When rhombohedral NaTl2GaF6 [R-3m] is calculated with HSE06, the calculated lowest direct bandgap is 6.05 eV.
When orthorhombic Mg4Al4Si3 [Immm] is calculated with r²SCAN, the width of the energy window where the principal components of Re ε differ in sign is 0.00 eV, the C* value in CIELAB colour space is 6, the CIE 1976 lightness (L*) is 85, the a* (CIE 1976 L*a*b*) is 3, the CIELAB b* is -6 and the minimum ħω_p over polarizations is 6.32 eV.
We ran HSE06 on monoclinic ScTaO3F2 [C2/c] and found that its calculated lowest direct bandgap is 4.41 eV and its calculated E_gap with SO coupling is 4.40 eV.
We ran r²SCAN+rVV10 on CaNi2B2 [I4/mmm] (remark: the magnetic order is undecided) and found that its net spin moment is 0.1 μB/atom.